transition-state theory on r²SCAN+rVV10 run on bare (0001) face of ruthenium, reaction Hf(OtBu)4 → Hf(OtBu)3* + OtBu* (Hf(OtBu)4 = tetrakis(tert-butoxo)hafnium) at a full inhibitor layer of butanal (bound by butanal → C4H7O* + ½ H2; 3.8 per nm²), less one molecule per cell,, supercell area 1.57 nm², p_gas = 10 Pa (remark: not checked against measurements; an unconfirmed saddle; the inhibitors move aside, over an unknown barrier; the product can fall back, so it assumes a further step that takes 1 s; with estimated vibrations) finished: log10(net TOF / s⁻¹) at 150 °C, without competing reactions = -15.3, log10(net TOF / s⁻¹) at 250 °C, without competing reactions = -13.5, log10(net TOF / s⁻¹) at 350 °C, without competing reactions = -13.7
harmonic transition-state theory on RPBE//rev-vdW-DF2 run on surface decomposition of CH3CH2CH2C* to CH3CH2CHC* + H* on the Si termination of NbSi2(10-12) finished: log₁₀ of the forward rate constant kf (s⁻¹) at 200 °C = 2.4, log₁₀ of the forward rate constant kf (s⁻¹) at 300 °C = 4.2, log₁₀ of the forward rate constant kf (s⁻¹) at 400 °C = 5.4, log10 of the reverse rate coefficient in s⁻¹ per surface site at 300 °C, for unit coverages of the reacting species = 5.4
scalar-relativistic r²SCAN run on isolated neutral Ca–Lu atom pair, pair energy minus the sum of the isolated-atom energies, lowest state found (remark: not checked against measurements) finished: V(r = 2.2 Å) = 1.468 eV, V(r = 2.4 Å) = 0.493 eV, V(r = 2.6 Å) = -0.106 eV, V(r = 2.8 Å) = -0.430 eV
r²SCAN+rVV10 run on amorphous SiO2 with 4.1 OH/nm², band of the O-H stretch of OH bonded to Si (one mode per cell) at the reacting site after the step O-H* + O-MoCl4* → (O)2MoCl3* + HCl (earlier: MoCl5 binds at O-H and loses Cl as HCl), simulation cell of 1.5 nm² (remark: not checked against measurements; one small patch, and a learned potential made the glass; the product may have lower forms) finished: out-of-plane IR intensity per cell = 34 km/mol
r²SCAN with spin–orbit coupling + Boltzmann transport with a constant mean free path run on La2Zn17 (R-3m), geometry optimized at the r²SCAN level (remark: the same calculation in r2SCAN missed its lab check) finished: initial slope dρ_H/dB of the ordinary Hall resistivity for B ∥ a at 295 K (negative if electron-like) = 2.47 ×10⁻¹⁰ m³/C, low-field ordinary RH (295 K, H ∥ c) = 4.06 ×10⁻¹⁰ m³/C, ordinary ⟨RH⟩ (295 K, B → 0, orientation average) = 3.00 ×10⁻¹⁰ m³/C
PBE0-D3(BJ)/SMD//B3LYP-D4 run on the aqueous cleavage of the Si-N bond of Si(OH)3-NH2 (a cluster model of silicon nitride) by water, 3 further explicit waters, in pure water, an alternative to the lowest path found, associative path (remark: this method missed its lab check; ωB97M-V's Si-N barriers are far below those from measured etch rates) finished: ΔG‡ at 25 °C (maximum rise in G from the reactants or any prior minimum) = 51.6 kJ mol⁻¹
r²SCAN+rVV10 run on non-polar orthorhombic (Pbcn) HfO2 with uncompensated vacancies on 6.25% of the O sites, stress-free, Hf32O60 cell finished: average effective coordination number of Hf = 5.5, average first-shell bond length of Hf = 2.076 Å, average effective coordination number of O = 2.9, average first-shell bond length of O = 2.078 Å
DD-r²SCAN run on Si, defect pair of a vacancy and a vacancy, net spin moment: 0 μB for charge 0, 1 μB for charge -1 (remark: may be a broken-symmetry spin state; the spin is unsure; such values missed their lab check) finished: E_rel (q = 0, from the q = -1 geometry) = 0.20 eV, mean number of phonons emitted (Huang–Rhys factor) on relaxing in charge state 0 from the charge -1 geometry = 15, energy of the effective phonon mode at charge 0, 1D configuration coordinate for the 0/-1 transition = 14 meV, E_rel (q = -1, from the q = 0 geometry) = 0.17 eV, mean number of phonons emitted (Huang–Rhys factor) on relaxing in charge state -1 from the charge 0 geometry = 13, energy of the effective phonon mode at charge -1, 1D configuration coordinate for the 0/-1 transition = 13 meV
ωB97X-D3(BJ) run on gaseous TiOCl, name: chlorooxotitanium finished: stockholder (Hirshfeld) charge on Ti = 0.76 e, stockholder (Hirshfeld) charge on O = -0.45 e, stockholder (Hirshfeld) charge on Cl = -0.31 e, Hirshfeld atomic spin population of titanium = 1.04, Hirshfeld atomic spin population of oxygen = -0.05, Hirshfeld atomic spin population of chlorine = 0.01
LAK on r²SCAN geometries run on amorphous 1:3:6 indium-gallium-zinc oxide, Zn atom (bonded to 4 O; 3.54 Å from the defect) at an O vacancy holding two H (charge 0; as two H on metals; the missing O was bonded to 1 In, 1 Ga and 1 Zn; nearest metals Ga at 2.2 Å, Zn at 2.2 Å, In at 2.3 Å, Zn at 3.3 Å and Zn at 3.5 Å) (remark: such values missed their lab check; a learned potential made the glass) finished: ⁶⁷Zn NQCC (C_Q) = 22.8 MHz
transition-state theory on optB88-vdW//r²SCAN+rVV10 run on a-Si3N4 surface bearing 4.3 NH2 groups and 4.3 NH groups per nm², reaction N-H* + SiMe(NMe2)3 → N-SiMe(NMe2)2* + HNMe2 (SiMe(NMe2)3 = tris(dimethylamino)(methyl)silane), supercell area 1.16 nm², p_gas = 10 Pa (remark: not checked against measurements; its edge-sharing tetrahedra may be unusually reactive; one patch of a glass that a learned potential made; the slab has a lower form) finished: Arrhenius activation energy of the gaseous product's desorption step, 250 °C = 0.45 eV, log10 of the desorption rate constant of the gaseous product in s⁻¹ at 250 °C = 11.9
DFT (r2SCAN) run on β-Ga2O3, rhenium substitutional on gallium, lowest-energy structure taken separately for each charge (remark: the supercell may bias an open shell's anisotropy; not checked against measurements) finished: lowest diagonal component of the elastic dipole tensor in its principal axes, for charge state +2 and a Fermi level at the valence band edge (positive if it swells the crystal) = 2.5 eV, intermediate principal double-force moment of the defect (elastic dipole, positive = expansive), charge +2, Fermi level at the top of the valence band = 5.4 eV, highest elastic dipole principal value for the defect with charge +2, Fermi level at the top of the valence band (expansion positive) = 7.9 eV
ωB97X-D3(BJ) run on reactant complex of the gas-phase reaction HfCpCl3 + Si(NH2)(OSiH3)3 → Hf(NH2)CpCl2 + SiCl(OSiH3)3, singlet; second reactant: a molecular model of an amino group on oxide; surface modeled: silicon oxynitride finished: Si–Cl distance (bond formed in the reaction) = 3.34 Å, MBO(Si–Cl) for the bond formed during the reaction = 0.04
r²SCAN-D4/SMD//B3LYP-D4 run on aqueous scission of the yttrium–oxygen bond in Y(OH)F(H2O)-OY(OH)2(H2O) (a molecular model for Y2O3) by HF in the presence of H3O⁺, 3 extra explicit H2O, [preassociated etchant] = 1 M, via initial coordination of the entering group to the metal (remark: this method missed its lab check; includes the metal's uptake of water; the metal may hold too few waters; forms with a further bridge, which can be much lower, were left out) finished: ΔG of the reactant complex vs. separated reactants (25 °C) = -169.5 kJ mol⁻¹, free energy of the Y–F bond-forming transition state TS1 relative to the isolated reactants at 25 °C = -164.9 kJ mol⁻¹, free energy at 25 °C of the intermediate with the bond unbroken and a new non-aqua ligand on the metal centre, relative to the isolated reactants = -216.4 kJ mol⁻¹, G(product complex) − G(separated reactants) at 25 °C = -172.9 kJ mol⁻¹
DFT (r2SCAN) run on In-doped Ge (Fd-3m, 3.12 at.% substitutional In, 1.4×10²¹ cm⁻³), periodically repeated neutral dopants, lattice constants fixed at the undoped r2SCAN values, no SOC, L-point conduction band edge (remark: not checked against measurements) finished: Fermi level depth below the valence band maximum (undoped host, rigid-band approximation, same hole concentration) = 0.495 eV, rigid-band DOS at EF of the host at the same p-type carrier concentration = 4.8e+21 per eV per cm³
r²SCAN-D4//ωB97X-D3(BJ) run on vapor-phase elimination of atomic O from SeOF3 to give SeF3 (remark: not checked against measurements) finished: bond dissociation energy D_0 = 2.91 eV
r²SCAN+rVV10//rev-vdW-DF2 run on chlorine loss from adsorbed SiBr2Cl2 (SiBr2Cl2* → SiBr2Cl* + Cl*) on the Mo/Si-terminated (110) slab of tetragonal MoSi2 (remark: the same calculation in rev-vdW-DF2 missed its lab check; the barrier may be too low, as DFT didn't follow the whole path) finished: activation energy (Ea) relative to the adsorbed reactant state = 0.37 eV, transition-state energy referenced to the vapor-phase reactant = -1.74 eV
PBE0-D3(BJ)//ωB97X-D3(BJ) run on gas-phase dissociative electron attachment e⁻ + MoF5(NHtBu) → MoF4(NHtBu)⁻ + F (remark: not checked against measurements) finished: thermochemical threshold at 0 K = 0.78 eV
ωB97M-V/C-PCM//B3LYP-D4 run on reaction of SiH2(CH3)(SiH2OH) with H2O2 in water to give SiH2(CH3)(OSiH2OH) and H2O, un-ionized molecules at 1 M in pure water, without explicit solvation (remark: checked against only a few measurements) finished: ΔG of reaction (25 °C) = -551.5 kJ mol⁻¹
CCSD(T)//ωB97X-D3(BJ) run on gas-phase EI fragmentation pathway SiFClBr2 + e⁻ → SiClBr2 + F⁺ + 2e⁻ (remark: not checked against measurements) finished: thermochemical threshold at 0 K = 23.85 eV
PBE0-D3(BJ)/SMD//B3LYP-D4 run on Si–O bond cleavage in the silicon oxynitride cluster model Si(NH2)3-OSiH3 by OH⁻ in aqueous solution, associative pathway, 3 additional explicit waters, etchant concentration 1 mol/L (remark: this method missed its lab check) finished: ΔG‡ at 25 °C (maximum rise in G from the reactants or any prior minimum) = 66.9 kJ mol⁻¹, log10 of the pseudo-first-order Eyring rate constant per bond in s⁻¹ at 25 °C and 1 mol/L etchant = 1.1
DFT (r2SCAN) run on InGaZnO4 in the amorphous state, O atom (bonded to 1 Ga and 2 Zn; 3.71 Å from the defect) at interstitial H (charge -1; as a hydroxyl; nearest metals Zn at 2.4 Å, Zn at 2.4 Å, Zn at 2.5 Å, In at 2.7 Å and Ga at 2.8 Å) (remark: such values missed their lab check; a learned potential made the glass; metals trap two of the electrons, and in HSE06 such forms are almost never as stable as charge +1; includes a lasting rearrangement of the glass) finished: C_Q (e²qQ/h) of ¹⁷O = 4.51 MHz, EFG asymmetry parameter η = 0.22
transition-state theory on r²SCAN+rVV10 run on bare (110) face of tungsten, HfCl4 adsorbed on a full inhibitor layer of ethanethiol (bound by EtSH → C2H5S* + ½ H2; 6.1 per nm²), supercell area 1.48 nm², p_gas = 10 Pa (remark: not checked against measurements; with estimated vibrations) finished: common logarithm of the fraction of sites occupied by the intact molecule at equilibrium at 250 °C, disregarding reactions = -10.5
rev-vdW-DF2 run on the reaction Si3H8* → SiH3SiH2SiH2* + H* on Ni/Si-terminated NiSi(111) (remark: this method missed its lab check; the top lies below the separated reactants or products) finished: activation energy (Ea) relative to the adsorbed reactant state = -0.02 eV, transition-state energy referenced to the vapor-phase reactant = -0.62 eV